First-principles data

r2SCAN+rVV10 gives the reaction P-O + H2O → P-OH + H-O of one molecule with one P-O bond in PSG with a 1:8 P:Si atomic ratio (modeled as Si32P4O74) (before reaction, molecule next to a 1.59 Å scissile bond chosen as representative, where the attacked phosphorus has 4 O ligands and the leaving oxygen binds 2 P at 133° to the bond) (remark: the glass is a bond-switching model) an atoms-in-molecules (AIM) charge on the P undergoing attack of 3.79 e, an atoms-in-molecules (AIM) net charge of the leaving oxygen of -1.57 e, a QTAIM charge of the molecule's O atom of -1.27 e and a Bader charge of the transferred hydrogen of 0.61 e.

CCSD(T)//ωB97X-D3(BJ) predicts that the gas-phase electron-impact dissociative ionization e + PtOCl → PtO⁺ + Cl + 2e (remark: not checked against measurements; some of this molecule's thresholds have a large triples correction; a ground state's spin is unsure) has a minimum energy thermochemically required for the reaction at 0 K of 13.23 eV.

rev-vdW-DF2 gives CH3CH2CH3 adsorbed on the Ru (10-15) facet a ΔE_ZPE upon adsorption of -0.02 eV, a Bader charge on the adsorbate (net) of 0.04 e, a Δφ on adsorption at 1.35 nm² per adsorbate of -0.67 eV and a highest harmonic wavenumber of the adsorbate of 3002 cm^-1.

rev-vdW-DF2 gives monoclinic MoO2Br2 in No. 9 (remark: has imaginary modes) a top of the phonon spectrum, neglecting LO/TO splitting of 976 cm^-1, a zero-point vibrational energy (ZPVE) of 0.050 eV per atom and a vibrational entropy S_vib(298 K), per mol f.u. of 153.5 J/(mol K).

RPBE on rescaled rev-vdW-DF2 geometries gives F in place of one N atom in the top plane of the TiN(100) surface (F relaxes off the site) (remark: the same calculation in rev-vdW-DF2 missed its lab check on pure metals) a substitution energy (F taken from gaseous HF minus ½ H2, N returned to gaseous NH3 minus 3/2 H2) of 0.01 eV and an energy change on moving the impurity to this site from an equivalent site 4.3 Å below the surface of -1.42 eV.

transition-state theory with Eckart tunneling on ωB97M-V//ωB97X-D3(BJ) gives Si(OCH3)4 + AlH3 → SiH(OCH3)3 + AlH2(CH3O) (gas-phase ligand exchange) (remark: not checked against measurements; overstated, as the saddle lies below the reactants) a decadic logarithm of the reaction rate constant in cm³ per molecule per second at 100 °C in the high-pressure limit of -10.6, a decadic logarithm of the reaction rate constant in cm³ per molecule per second at 200 °C in the high-pressure limit of -11.2, a decadic logarithm of the reaction rate constant in cm³ per molecule per second at 300 °C in the high-pressure limit of -11.6 and a decadic logarithm of the reaction rate constant in cm³ per molecule per second at 400 °C in the high-pressure limit of -11.8.

LAK on r2SCAN geometries predicts that an O atom (neighbours Ga at 1.81 Å (which has 4 O), Zn at 1.90 Å (4 O), Zn at 1.93 Å (4 O); 3.65 Å from the defect) at an O vacancy holding one H (charge 0; as H on metal; the missing O was bonded to 1 In, 2 Ga and 1 Zn; nearest metals Ga at 1.8 Å, In at 2.5 Å, Ga at 2.6 Å, Zn at 2.6 Å and Zn at 3.3 Å) in a-InGaZnO4 at a low density of 5.53 g/cm³ (remark: not checked against measurements; a learned potential made the glass; it may ionize in a larger cell; this form is never the stable one in HSE06) has a ¹⁷O Fermi contact term of -62.3 MHz, a smallest-magnitude principal value of the ¹⁷O hyperfine tensor of -52.9 MHz, a ¹⁷O hyperfine coupling Ayy (intermediate-magnitude principal value) of -53.2 MHz and a ¹⁷O hyperfine principal value (largest in magnitude) of -80.9 MHz.

HSE06 (relaxed in HSE06) + transition-state theory with r2SCAN prefactors predicts that H at an interstitial site in amorphous In-Ga-Zn oxide (In:Ga:Zn = 1:1:2 at. ratio) (site-averaged) (remark: a learned potential made the glass; not checked against measurements; in r2SCAN it would probably ionise first at some sites) has an order of magnitude (log10) of the per-second rate of the lowest-barrier H hop among the metals at 100 °C, charge state -1 of 2.5, an order of magnitude (log10) of the per-second rate of the lowest-barrier H hop among the metals at 250 °C, charge state -1 of 5.6 and an order of magnitude (log10) of the per-second rate of the lowest-barrier H hop among the metals at 400 °C, charge state -1 of 7.3.

r2SCAN ΔSCF on HSE06 geometries predicts that a Si atom (bonded to 3 Si at 2.35 to 2.39 Å; 0.0 Å from the defect's centre; 0.3 Å into the Si from the Si/SiO2 interface at the channel's upper face) at a Si dangling bond (backed by three Si) (charge -1; 0.3 Å into the Si from the Si/SiO2 interface at the channel's upper face) in a stack of Al-doped HfO2/SiO2/Si(001) (remark: atoms' shifts narrowly missed their lab check; one small model of the interface; the frozen core made Si's shifts 12% too large in test molecules) has a BE(Si 2p) − mean BE(Si 2p inside defect-free Si) of -1.49 eV.

RPBE ΔSCF on r2SCAN+rVV10 geometries gives an O atom (bonded to 2 Si of the surface) of reacted N2O (split into N2 (on Ni) and O (on Si)) on clean NiSi(010) slab (Miller indices referred to the Pnma cell with b shortest) (at a coverage of 0.89/nm²) (remark: its lab check passed, but had no case like this; the thin slab distorts; the surface is metastable, as it has a lower form; other products may be lower) an O 1s core-level binding energy relative to EF (calibrated against one experimental peak) of 530.42 eV.

r2SCAN on HSE06 geometries gives the As_N–V_N complex in wurtzite GaN in No. 186 (charge 0, spin 1/2, about Cs symmetry, nucleus: N with 4 Ga at 1.92 to 1.97 Å, 4.7 Å from the atom with the most spin) a CQ(¹⁴N) of -0.15 MHz and a net spin within the atom's Voronoi cell of 0.083 electrons.

PW6B95-D3(BJ)//ωB97X-D3(BJ) predicts that the gas-phase reaction H2O + Si(NH2)4 → NH3 + Si(OH)(NH2)3 (second reactant: a molecular model of an amino group; surface modeled: silicon nitride) (remark: not checked against measurements) has a heat of reaction ΔH at 298 K of -45.6 kJ/mol.

ωB97X-D3(BJ) gives gaseous AsO(OH)2⁺ (singlet, cation of: dihydroxooxoarsenic) a stockholder (Hirshfeld) charge on As of 0.95 e, a net Hirshfeld charge on the single-atom oxygen ligand of the central arsenic of -0.21 e and a partial charge per OH ligand by Hirshfeld partitioning of 0.13 e.

r2SCAN meta-GGA predicts that an O vacancy holding one H in amorphous In-Ga oxide (In:Ga = 1:5) (remark: a learned potential made the glass; not checked against measurements) has a reaction energy per H for filling the vacancy with H from H2(g), standard deviation over sites (q = 0 empty, q = +1 filled, EF at CBM) of 0.35 eV and a reaction energy per H for filling the vacancy with H from H2(g), standard deviation over sites (q = +2 empty, q = +1 filled, EF at CBM) of 0.59 eV.

r2SCAN meta-GGA gives an O vacancy (charge +1; the missing O was bonded to 2 Ga and 2 Zn; nearest metals Ga at 1.9 Å, Zn at 1.9 Å, Zn at 2.5 Å, Zn at 3.0 Å and Ga at 3.1 Å) in amorphous Ga-Zn-O with Ga:Zn = 1:1 (remark: not checked against measurements; a learned potential made the glass; this form is never the stable one in HSE06) an In, Ga and H hyperfine-induced ESR width (SD of the full spectrum about its centre) of 39.2 mT, a square root of the second central moment of the full EPR spectrum due to In, Ga and H hyperfine interactions without the nucleus contributing most of 7.3 mT and a spin participation ratio (as a fraction of a cell of about 160 atoms) of 0.057.

r2SCAN+rVV10 gives a free-standing (001) film of 8 cation layers cut from polar orthorhombic (Pca21) ZrO2 (polar axis c, with 1 × (F⁻ added on the positive face and O replaced by F on the negative face) per 27 Å² cell) (remark: not checked against measurements) a mean cation q_Bader (cation layer 7 from the +P face) of 2.68 e and a mean cation q_Bader (cation layer 8 from the +P face) of 2.65 e.

r2SCAN meta-GGA predicts that interstitial O impurity in the Σ23 (5 -14 3)/(-5 -13 6) asymmetric boundary of bcc Mo, misorientation angle 40.5° (MLFF-screened site, rank 8 out of 86 counting from the most stable, areal solute concentration 0.66 atoms/nm²) (remark: not checked against measurements) has a segregation energy E_seg, referenced to the lowest-energy site in bulk Mo (negative means segregation is favorable) of -2.15 eV.

ωB97M-V//ωB97X-D3(BJ) gives the gas-phase dissociation RuS3⁺ (rearranged) → RuS2⁺ (rearranged) + S (remark: not checked against measurements; unsure, as CCSD(T) disagrees; the double hybrid and the other functionals disagree; spin-contaminated) a D(0 K) of 3.06 eV.

transition-state theory on rev-vdW-DF2//r2SCAN+rVV10 (no better than guessing on published processes) predicts that the initial uptake of SiHCl3 with no inhibitor on clean Si(100)-p(2×2) with buckled dimers vs. amorphous SiO2 with 4.1 OH/nm² (precursor gas at 10 Pa) (remark: this method missed its lab check on sticking probabilities; first steps on ideal surfaces, not a film's selectivity; one patch of a glass that a learned potential made; the slab has a lower form; this approach missed its lab check on selectivity) has a Δlog₁₀(uptake rate) at 400 °C (bare Si minus SiO2) of 4.9, a Δlog₁₀(uptake rate) at 500 °C (bare Si minus SiO2) of 4.4 and a Δlog₁₀(uptake rate) at 600 °C (bare Si minus SiO2) of 3.5.

a mean-field microkinetic model on r2SCAN+rVV10//rev-vdW-DF2 (worse than guessing on published processes) gives thermal ALD of NiAl on Al/Ni-terminated NiAl(110) from Ni(CH2CHCH2)Cp, then AlCl3, then H2 (doses: 10 Pa for 2 s then 100 Pa for 10 s then 100 Pa for 10 s, with 5 s purges) (remark: this model missed its lab check; the model has no sink for the precursor's carbon, so any that stays limits growth) a lowest deposition temperature within the ALD window, scanned from 50 to 400 °C of 325 °C.

PW6B95-D3(BJ)//ωB97X-D3(BJ) predicts that the gas-phase ligand exchange Ta((CH3)3CN)(N(CH3)2)3 + AlH3 → TaH((CH3)3CN)(N(CH3)2)2 + AlH2(N(CH3)2) (remark: not checked against measurements) has a TS enthalpy at 298 K relative to separated reactants (singlet pathway, step 2 of 2) of -124.6 kJ/mol.

ωB97X-D3(BJ) predicts that gaseous Rh(chd)⁺ (singlet, cation of: (1,3-cyclohexadiene)rhodium) has a ZPVE of 3.442 eV.

r2SCAN meta-GGA gives Th at the Ir(111)/α-quartz SiO2(0001) coincidence interface with O-terminated SiO2 (one solute atom per 0.83 nm², with SiO2 strained -0.4% and -0.4% to fit a 13:4 surface-cell match at 13.9° rotation) (remark: not checked against measurements; an idealized interface, with no sites tried inside the SiO2; the partner has distorted; the fracture surfaces are metastable; the bare oxygen-rich face may have a lower form) a free-surface segregation energy of a substitutional solute in iridium, segregated to the Ir fracture surface (negative if bound) of -4.58 eV.

ωB97M-V//r2SCAN+rVV10 gives MgCp2 adsorbed on amorphous Si3N4 with 4.3 NH2 and 4.3 NH per nm² (associative (non-dissociative) adsorption at 0.86 nm⁻²) (remark: not checked against measurements; partly dissociated, with a bond stretched by over 18%; one small patch, and a learned potential made the glass; the surface is metastable, as it has a lower form) an Ead (negative values indicate attraction to the surface) of -1.31 eV.